DFT results

compound; symmetry; theory; theoretical largest spacing between adjacent energy levels near the Fermi level [eV]; theoretical gap between the highest occupied and lowest unoccupied levels [eV]
Y₄Zr₃O₁₂; No. 2; revPBE0; 6.640; 6.640